| Formula | Symmetry | System | Functional | Result |
|---|---|---|---|---|
| orthorhombic In3AlPAs3 | Pmm2 | under 2 GPa | PET-OMat-S (machine-learned potential) | softest optical mode frequency at q = 0 (negative if unstable) 44.95 cm⁻¹ |
| TiPdGeSi | Pmn21 | - | r2SCAN | softest optical mode frequency at q = 0 (negative if unstable) 104.7 cm⁻¹ |
| wurtzite CdS | P63mc | -1.5% uniaxial strain along [1-100] | LDA | softest optical mode frequency at q = 0 (negative if unstable) 39.15 cm⁻¹ |
| AgAuCuSbSe4 | P222 | on the lattice of AgAuCuSbTe4 | r2SCAN | softest optical mode frequency at q = 0 (negative if unstable) -81.59 cm⁻¹ |
| orthorhombic Zn2ScNO2 | Cmc21 | - | PBE0 | softest optical mode frequency at q = 0 (negative if unstable) 124.3 cm⁻¹ |
| triclinic Cs2Ga2BrCl5 | P1 | -1% equibiaxial strain in (001) | PBEsol | softest optical mode frequency at q = 0 (negative if unstable) 32.66 cm⁻¹; mean electronic dielectric constant ε_∞ 2.871; mean long-wavelength refractive index 1.694 |
| orthorhombic InGaAl2P4 | Amm2 | - | PBEsol | softest optical mode frequency at q = 0 (negative if unstable) 59.50 cm⁻¹; average lattice thermal conductivity at room temperature 29.26 W/m-K; isotropic average of the lattice thermal conductivity tensor at room temperature in the absence of isotopic disorder 29.55 W/m-K |
| monoclinic BeIn2SnAs2P2 | C2 | under 3 GPa | PBEsol | softest optical mode frequency at q = 0 (negative if unstable) 63.38 cm⁻¹ |